| compound | case | theory | e²qQ/h for ²⁵Mg [MHz] | Voronoi atomic spin population ρ [electrons] |
|---|---|---|---|---|
| periclase (MgO) | B–Sc defect pair (B_Mg–Sc_Mg), charge +1, spin 1/2, about Cs symmetry, nucleus: Mg with 6 O at 2.04 to 2.12 Å and 1 B at 2.53 Å, 2.53 Å from the atom with the most spin | DD-PBE0 on HSE06 geometries | -1.54 | 0.005 |